DFT results

formula  symmetry  method  result
Mn3Pt  Pmmn  DFT (r2SCAN)  unscreened plasma frequency 3.04 eV; Fermi-surface rms average of v<sub>F</sub> 4.14 ×10⁵ m/s; product of resistivity and mean free path 23.2 ×10⁻¹⁶ Ω m²; smallest intraband plasma frequency 1.94 eV; highest plasma frequency ω<sub>p</sub> in any direction 4.48 eV; ρλ along the most favorable axis 10.7 ×10⁻¹⁶ Ω m²
tetragonal Ba<sub>2</sub>Au<sub>3</sub>Ga<sub>4</sub>Ge  P-4m2  DFT (r2SCAN)  mean Bader charge on barium atoms 1.30 e; mean Bader charge on gold atoms -1.07 e; mean Bader charge on gallium atoms 0.26 e; mean Bader charge on germanium atoms -0.44 e